Simulation summary

B6O (boron suboxide) [No. 166] | hybrid DFT (HSE06) | κ_ph at 300 K along the most thermally conductive direction, from the BTE at the HSE06 level: 296.26 W/m·K
Cu2CdIn2Se5 (copper cadmium indium selenide) [No. 8], temperature: 300 | hybrid DFT (HSE06) | κ_ph at 300 K along the most thermally conductive direction, from the BTE at the HSE06 level: 5.02 W/m·K | isotopically pure mean κ_L at 300 K (HSE06, BTE): 4.53 W/m·K | four-phonon scattering fraction for heat-carrying phonons at 300 K (BTE, HSE06): 19.9 % | κ-weighted median phonon MFP (HSE06, BTE, 300 K): 190.2 nm | lattice thermal conductivity along the a axis at 300 K from the Boltzmann transport equation with HSE06: 4.25 W/m·K | HSE06 phonon thermal conductivity in the b direction at 300 K from Boltzmann transport theory: 5.02 W/m·K
TiSiO4 (titanium orthosilicate) [No. 65] | hybrid DFT (HSE06) | κ_ph at 300 K along the most thermally conductive direction, from the BTE at the HSE06 level: 35.65 W/m·K
LiCu2AsS4 [No. 121], temperature: 300 | hybrid DFT (HSE06) | κ_ph at 300 K along the most thermally conductive direction, from the BTE at the HSE06 level: 5.22 W/m·K | isotopically pure mean κ_L at 300 K (HSE06, BTE): 4.55 W/m·K | four-phonon scattering fraction for heat-carrying phonons at 300 K (BTE, HSE06): 16.1 % | κ-weighted median phonon MFP (HSE06, BTE, 300 K): 108.3 nm | lattice thermal conductivity along the a axis at 300 K from the Boltzmann transport equation with HSE06: 4.19 W/m·K | HSE06 phonon thermal conductivity in the b direction at 300 K from Boltzmann transport theory: 4.19 W/m·K
SrAlO(BO3) [No. 66] | hybrid DFT (HSE06) | κ_ph at 300 K along the most thermally conductive direction, from the BTE at the HSE06 level: 3.03 W/m·K
CdZn3O4 (cadmium zinc oxide) [No. 215] | hybrid DFT (HSE06) | κ_ph at 300 K along the most thermally conductive direction, from the BTE at the HSE06 level: 22.18 W/m·K
CuIn2Se3I [No. 8] | hybrid DFT (HSE06) | κ_ph at 300 K along the most thermally conductive direction, from the BTE at the HSE06 level: 3.61 W/m·K
GeTeS [No. 14], temperature: 300 | HSE06+D3 | κ_ph at 300 K along the most thermally conductive direction, from the BTE at the HSE06 level: 1.89 W/m·K | isotopically pure mean κ_L at 300 K (HSE06, BTE): 1.31 W/m·K | four-phonon scattering fraction for heat-carrying phonons at 300 K (BTE, HSE06): 14.9 % | κ-weighted median phonon MFP (HSE06, BTE, 300 K): 15.5 nm | lattice thermal conductivity along the a axis at 300 K from the Boltzmann transport equation with HSE06: 0.82 W/m·K | HSE06 phonon thermal conductivity in the b direction at 300 K from Boltzmann transport theory: 1.22 W/m·K
SrAl4O7 (strontium dialuminate) [No. 15], temperature: 300 | hybrid DFT (HSE06) | κ_ph at 300 K along the most thermally conductive direction, from the BTE at the HSE06 level: 10.55 W/m·K | isotopically pure mean κ_L at 300 K (HSE06, BTE): 8.21 W/m·K | four-phonon scattering fraction for heat-carrying phonons at 300 K (BTE, HSE06): 5.3 % | κ-weighted median phonon MFP (HSE06, BTE, 300 K): 50.9 nm | lattice thermal conductivity along the a axis at 300 K from the Boltzmann transport equation with HSE06: 6.95 W/m·K | HSE06 phonon thermal conductivity in the b direction at 300 K from Boltzmann transport theory: 7.11 W/m·K
Ga4GeO7 [Pmn21] | hybrid DFT (HSE06) | κ_ph at 300 K along the most thermally conductive direction, from the BTE at the HSE06 level: 3.95 W/m·K
Zn2TaN3 (zinc tantalum nitride) [No. 36] | hybrid DFT (HSE06) | κ_ph at 300 K along the most thermally conductive direction, from the BTE at the HSE06 level: 24.06 W/m·K
CrZrO4 (chromium zirconium oxide) [No. 15], temperature: 300 | hybrid DFT (HSE06) (remark: without scattering by spins) | κ_ph at 300 K along the most thermally conductive direction, from the BTE at the HSE06 level: 8.26 W/m·K | isotopically pure mean κ_L at 300 K (HSE06, BTE): 6.75 W/m·K | lattice thermal conductivity along the a axis at 300 K from the Boltzmann transport equation with HSE06: 7.44 W/m·K | HSE06 phonon thermal conductivity in the b direction at 300 K from Boltzmann transport theory: 5.15 W/m·K | BTE-predicted c-direction phonon thermal conductivity κ_ph at 300 K in HSE06: 7.33 W/m·K
Cu2HgSnTe2Se2 [No. 5], temperature: 300 | hybrid DFT (HSE06) (remark: k-mesh untested) | κ_ph at 300 K along the most thermally conductive direction, from the BTE at the HSE06 level: 2.32 W/m·K | isotopically pure mean κ_L at 300 K (HSE06, BTE): 2.07 W/m·K | lattice thermal conductivity along the a axis at 300 K from the Boltzmann transport equation with HSE06: 1.98 W/m·K | HSE06 phonon thermal conductivity in the b direction at 300 K from Boltzmann transport theory: 2.23 W/m·K | BTE-predicted c-direction phonon thermal conductivity κ_ph at 300 K in HSE06: 2.24 W/m·K
CaV2(PO4)2F2 [C2], temperature: 300 | hybrid DFT (HSE06) (remark: without scattering by spins) | κ_ph at 300 K along the most thermally conductive direction, from the BTE at the HSE06 level: 1.60 W/m·K | isotopically pure mean κ_L at 300 K (HSE06, BTE): 1.50 W/m·K | lattice thermal conductivity along the a axis at 300 K from the Boltzmann transport equation with HSE06: 1.49 W/m·K | HSE06 phonon thermal conductivity in the b direction at 300 K from Boltzmann transport theory: 1.52 W/m·K | BTE-predicted c-direction phonon thermal conductivity κ_ph at 300 K in HSE06: 1.39 W/m·K
GeS2 (germanium disulfide) [No. 122] | hybrid DFT (HSE06) | κ_ph at 300 K along the most thermally conductive direction, from the BTE at the HSE06 level: 8.94 W/m·K
Zn2GeSiP4 [No. 82], temperature: 300 | hybrid DFT (HSE06) | κ_ph at 300 K along the most thermally conductive direction, from the BTE at the HSE06 level: 30.45 W/m·K | isotopically pure mean κ_L at 300 K (HSE06, BTE): 31.40 W/m·K | four-phonon scattering fraction for heat-carrying phonons at 300 K (BTE, HSE06): 6.1 % | κ-weighted median phonon MFP (HSE06, BTE, 300 K): 664.5 nm | lattice thermal conductivity along the a axis at 300 K from the Boltzmann transport equation with HSE06: 30.45 W/m·K | HSE06 phonon thermal conductivity in the b direction at 300 K from Boltzmann transport theory: 30.45 W/m·K